Computed values

We ran optB88-vdW//r2SCAN+rVV10 on the reaction O-H* + CCTBA → O-Co2(CO)6(C6H10·H)* (CCTBA = dicobalt hexacarbonyl tert-butylacetylene) at a full inhibitor layer of (dimethylamino)trimethylsilane (bound by SiMe3(NMe2) + H* → SiC3H9* + C2H7N; 2.8 per nm²) on non-crystalline SiO₂ with 4.1 surface OH groups per square nanometer (1.45 nm² of surface per supercell) (remark: not checked against measurements; a structure isn't fully relaxed; from a constrained structure, not a true saddle; one patch of a glass that a learned potential made; other bonds change too; the slab has a lower form) and found that its ETS − E(separated reactants) is 3.32 eV, its surface reaction barrier starting from the adsorbed state is 4.23 eV and its transition-state destabilization by the inhibitor (positive if raised), inhibited minus uninhibited surface at their respective best sites is 3.28 eV.
When triisobutylaluminium adsorbed on a full inhibitor layer of butanethiol (bound by BuSH → C4H9S* + ½ H2; 5.7 per nm²) on clean Ru(0001) surface (1.57 nm² of surface per supercell) is calculated with rev-vdW-DF2//r2SCAN+rVV10 (remark: not checked against measurements), the energy change on adsorption of the intact molecule (negative if bound) is -0.61 eV.
We ran r2SCAN+rVV10 on the reaction [C4H10O3Si]H* + HfCl4 → [C4H10O3Si]HfCl3* + HCl at a full inhibitor layer of butyltrihydroxysilane (bound by Si(nBu)(OH)3 + OH* → SiC4H11O3* + H2O; 4.2 per nm²), less one molecule per cell, on non-crystalline HfO₂ with 6.7 surface OH groups per square nanometer (1.19 nm² of surface per supercell) (remark: not checked against measurements; one patch of a glass that a learned potential made; the reference layer relaxed to a lower form) and found that its ΔE_rxn (separated reactants → separated products) is -0.11 eV.
We ran optB88-vdW//r2SCAN+rVV10 on the reaction C9H13O3Si* + H2 → SiPh(OMe)3 + H* at a full inhibitor layer of trimethoxy(phenyl)silane (bound by SiPh(OMe)3 → SiC9H13O3* + ½ H2; 1.3 per nm²) on clean W(110) surface (1.48 nm² of surface per supercell) (remark: r2SCAN+rVV10 missed its lab check on layers' densities and losses; some of the layer's molecules broke further as it was packed) and found that its surface reaction barrier starting from the adsorbed state is 0.54 eV, its ETS − E(separated reactants) is 0.42 eV, its reaction energy before product desorption, relative to the separated reactants is -1.24 eV, its ΔE_rxn (separated reactants → separated products) is 2.09 eV and its desorption energy E_des of the gas-phase product is 3.34 eV.